YAgO$_2$ (C2/m) by GGA-PBEsol (remark: doubtful: it relaxed to a cell whose proportions differ from the given one's by over 8%) -> elastic stiffness constant C$_{13}$ 83.36 GPa, elastic stiffness constant C$_{33}$ 267.8 GPa, elastic stiffness constant C$_{44}$ 10.30 GPa, isotropic Poisson ratio (VRH) 0.378
wurtzite boron arsenide (P6$_3$mc), 4 GPa by r2SCAN meta-GGA -> volume strain ε$_V$ -2.626 %
RbLiHgF$_6$ (P312), same cell size and shape as KLiHgF$_6$ by M11-L -> density of electronic states g(E) within roughly 0.2 eV on either side of the Fermi level 1.071 states/eV per atom
In$_2$GaAlSb$_2$P$_2$ (P1) by PET-OMat-S+D3(BJ) (machine-learned potential) -> E$_{form}$ -0.17 eV per atom